{"compound": "ZnS1−xSex (x = 0.625)/GaAs1−xPx (x = 0.25) heterojunction, (110) orientation, at the in-plane lattice constant of GaAs", "method": "HSE06 + spin-orbit coupling", "hole barrier from the first layer into the second [eV]": -1.012, "theoretical first layer's gap [eV]": 2.407, "theoretical second layer's gap [eV]": 1.468}
{"compound": "SrGeO3/LaAlxGa1−xO3 (x = 0.25) heterojunction, (001) orientation, at the in-plane lattice constant of SrGeO3", "method": "a dielectric-dependent hybrid + spin-orbit coupling", "hole barrier from the first layer into the second [eV]": -0.133, "theoretical first layer's gap [eV]": 2.571, "theoretical second layer's gap [eV]": 5.509}
{"compound": "BaHfxTi1−xO3 (x = 0.75)/BaxPb1−xSnO3 (x = 0.5) heterojunction, (001) orientation, at the in-plane lattice constant of Ba0.5Pb0.5SnO3", "method": "a dielectric-dependent hybrid + spin-orbit coupling", "hole barrier from the first layer into the second [eV]": -0.030, "theoretical first layer's gap [eV]": 4.458, "theoretical second layer's gap [eV]": 3.025}
{"compound": "LaAlO3/SrTiO3 heterojunction, (001) orientation, at the in-plane lattice constant of LSAT", "method": "a dielectric-dependent hybrid + spin-orbit coupling", "hole barrier from the first layer into the second [eV]": -0.178, "theoretical first layer's gap [eV]": 5.449, "theoretical second layer's gap [eV]": 3.533, "measured": "the interface of SrTiO3 with LaAlO3: valence band offset = 0.35 eV (SrTiO3's edge is the higher, LaAlO3 film grown by molecular beam epitaxy on SrTiO3, core-level photoemission)"}
{"compound": "BaTiO3/SrSnO3 heterojunction, (001) orientation, at the in-plane lattice constant of SrSnO3", "method": "a dielectric-dependent hybrid + spin-orbit coupling", "hole barrier from the first layer into the second [eV]": 0.975, "theoretical first layer's gap [eV]": 3.111, "theoretical second layer's gap [eV]": 4.281}
{"compound": "GaAs/ZnSe heterojunction, (110) orientation, at the in-plane lattice constant of Ge", "method": "HSE06 + spin-orbit coupling", "hole barrier from the first layer into the second [eV]": 0.956, "theoretical first layer's gap [eV]": 1.306, "theoretical second layer's gap [eV]": 2.319, "measured": "the interface of GaAs with ZnSe: valence band offset = 0.96 eV (in size, (110) face, ZnSe grown on GaAs at 300 C, XPS)"}
{"compound": "La0.5Bi0.5YO3/LaInO3 on LaInO3(001)", "method": "a dielectric-dependent hybrid + spin-orbit coupling", "hole barrier from the first layer into the second [eV]": 0.668, "theoretical first layer's gap [eV]": 4.027, "theoretical second layer's gap [eV]": 4.780}
{"compound": "Zn0.625Mg0.375Te/In0.1875Al0.8125Sb on InP0.5625Sb0.4375(110)", "method": "HSE06 + spin-orbit coupling", "hole barrier from the first layer into the second [eV]": -0.804, "theoretical first layer's gap [eV]": 2.273, "theoretical second layer's gap [eV]": 1.358}
{"compound": "In0.125Al0.875N/GaN on Al0.25Ga0.75N(10−10)", "method": "HSE06 + spin-orbit coupling", "remark": "this method failed a lab check: barrier for holes", "hole barrier from the first layer into the second [eV]": -0.480}
{"compound": "BaTiO3/Sr0.5Ca0.5Sn0.25Ti0.75O3 heterojunction, (001) orientation, at the in-plane lattice constant of BaTiO3", "method": "a dielectric-dependent hybrid + spin-orbit coupling", "hole barrier from the first layer into the second [eV]": 0.331, "theoretical first layer's gap [eV]": 3.187, "theoretical second layer's gap [eV]": 3.889}
{"compound": "In0.5Al0.4375Ga0.0625P/ZnSe heterojunction, (110) orientation, at the in-plane lattice constant of Ge", "method": "HSE06 + spin-orbit coupling", "hole barrier from the first layer into the second [eV]": 0.234, "theoretical first layer's gap [eV]": 2.165, "theoretical second layer's gap [eV]": 2.319}
{"compound": "MgS0.3125Se0.5625Te0.125/InP heterojunction, (110) orientation, at the in-plane lattice constant of InP", "method": "HSE06 + spin-orbit coupling", "hole barrier from the first layer into the second [eV]": -0.975, "theoretical first layer's gap [eV]": 3.104, "theoretical second layer's gap [eV]": 1.384}